When As2 Co2 Sr1 (I4/mmm) is calculated with hybrid DFT (HSE06) (remark: doubtful: it relaxed to a cell whose proportions differ from the given one's by over 8%), the average DOS within approximately ±0.2 eV of the Fermi level is 0.313 states/eV per atom, the spin polarization near E_F is 9.79 % and the maximum spin magnetic moment on a single atom is 1.109 μ_B.

When chalcopyrite silver aluminum selenide (I-42d) is calculated with DFT-PBEsol, the wavenumber of the lowest-lying optical phonon at the Brillouin zone centre (negative if imaginary) is 24.99 1/cm and the lattice contribution to the c-axis thermal conductivity at room temperature is 0.892 W/m-K.

We ran DFT-PBEsol on copper(I) tetracyanoborate (P-43m) (-2.4% biaxial strain in the (111) plane) and found that its wavenumber of the lowest-lying optical phonon at the Brillouin zone centre (negative if imaginary) is 74.29 1/cm, its average ε_∞ is 3.304, its long-wavelength refractive index n_∞ averaged over polarisation directions is 1.818 and its birefringence Δn (n_e − n_o) is 0.039.

We ran RS-DDH on Ge1 Li2 S2 Se2 Sr1 (C2) and found that its calculated bandgap energy is 3.02 eV.

We ran DFT (r2SCAN) on Ag1 Cu2 Ni9 (C2/m) and found that its average volume per atom is 11.2 Å^3/atom.

When MgVN2 (R-3m) is calculated with DFT-PBEsol, the elastic tensor component C13 is 117.3 GPa, the elastic tensor component C33 is 468.9 GPa, the elastic tensor component C44 is 151.9 GPa, the ν_H is 0.209, the longitudinal wave speed c_L in a polycrystal is 9.887 km s⁻¹ and the S-wave velocity of the polycrystalline material is 5.994 km s⁻¹.

We ran MS-B86bl on Mg3 O4 Zn1 (Cmmm) (at 6 GPa) and found that its average volume per atom is 9.4 Å^3/atom.

We ran DFT-PBEsol on Cu1 Se3 Sr1 Y1 (P2₁/m) (remark: doubtful) and found that its average ε_∞ is 7.548, its average lattice thermal conductivity at room temperature is 2.079 W/m-K, its orientation-averaged phonon thermal conductivity at room temperature for isotopically pure material is 2.094 W/m-K and its long-wavelength refractive index n_∞ averaged over polarisation directions is 2.747.

When Bi1 O1 Te1 (I4/mmm) (on the lattice of BiSeO) is calculated with hybrid DFT (HSE06) (remark: doubtful), the calculated E_g (direct) is 1.002 eV.

When rock-salt lanthanum monoxide (Fm-3m) (+1.5% biaxial strain in the (001) plane) is calculated with DFT-PBEsol, the intrinsic resistivity at 300 K is 16.8 micro-ohm cm. In experiments on unstrained LaO (NaCl type, Fm-3m), the resistivity is 270 μΩ cm (300 K).

We ran AM05 on potassium metagallate (P6₃/mmc) and found that its average electron effective mass is 0.33 mₑ.

When Ag5 Co1 (P4/mmm) is calculated with DFT (r2SCAN) (remark: without LO-TO splitting), the maximum zone-center phonon frequency (no LO-TO splitting) is 199 1/cm.